Computed values

r2SCAN+rVV10 with dielectric-dependent hybrid r2SCAN band edges gives zinc tin arsenide (100) (I-42d) grown on indium phosphide (100) (F-43m), lattice match 2 (remark: not checked against measurements) a valence band step from InP to ZnSnAs2 of 0.57 eV and a conduction band step from InP to ZnSnAs2 of -0.34 eV. r2SCAN+rVV10 predicts that pentatungsten trisilicide (110) (I4/mcm)/indium(110) (I4/mmm) has an ideal work of separation of 2.30 J/m2, a minimum atom–atom distance between film and substrate of 2.86 angstrom and a junction contact potential of 0.54 eV.